DFT results

Th2NAsO (P3m1), neutral Va_N, supercell size: 30 atoms, reference: pure elements by DFT-r2SCAN -> defect formation enthalpy ΔHf 4.03 eV
Al3Ga3In2Sb8 (P1), neutral Ga_In (site 1 of 2), supercell size: 32 atoms, reference: pure elements by DFT-r2SCAN -> defect formation enthalpy ΔHf 0.00 eV